First-principles data

Q: What does r2SCAN meta-GGA give for RuIrSi2 [P21]?
A: The maximum on-site magnetic moment is 0.41 μ_B, the μ_0M_s is 0.16 T, the Fermi-level spin polarization magnitude is 13 % and the E(lowest non-FM order) − E(FM) is 0.0 meV per magnetic atom.